Computed values

α-quartz SiO₂, C_Si–F_O, in its lowest form at each charge by DD-r2SCAN (remark: its two charges lie on unlike sites or axes; not checked against measurements) -> ε(0/−1) − Ev 8.48 eV
anatase TiO₂ [I4₁/amd], P_Ti defect by HSE06 + a hydrogenic model with r2SCAN's band mass (remark: the host's gap is unsure; this method missed its lab check) -> ε(+1/0) − Ev 3.68 eV, Ec − ε(+1/0) 0.00 eV
an adatom of Mo on free-standing monolayer 2H-WSe2 by r2SCAN+rVV10 with spin–orbit coupling (remark: the same atoms are lower as another defect; such values missed their lab check) -> ε(+1/0) − Ev 0.41 eV, Ec − ε(+1/0) 1.00 eV, (+1/0) charge transition level relative to the vacuum level -4.68 eV
GaAl3P4 [P-43m], Bi on P's site, an ordered alloy by G₀W₀@r2SCAN + r2SCAN relaxation energies (remark: spin-orbit coupling matters here, and is left out; not converged with the cell's size; not checked against measurements) -> ε(+1/0) − Ev 0.24 eV